First-principles data

Q: What does r2SCAN meta-GGA give for Heusler Ni2NbAl?
A: The density is 7.49 g/cm³, the energy above competing phases is 19 meV/atom, the cohesive energy is 5.28 eV/atom and the states at Fermi level is 0.54 per eV per atom.

Task: estimate the r2SCAN meta-GGA result for Ca2TiReO6 (calcium titanium rhenium oxide) (P-1).
Answer: density 5.55 g/cm³ and cohesive energy 6.14 eV/atom

Task: estimate the rev-vdW-DF2 result for Bi4SnTe7 (bismuth tin telluride) (P-3m1).
Answer: density 7.44 g/cm³ and energy above competing phases 4 meV/atom

Task: estimate the r²SCAN+rVV10 result for TaO2Cl (Cmcm).
Answer: density 6.54 g/cm³, energy above competing phases 9 meV/atom and cohesive energy 6.52 eV/atom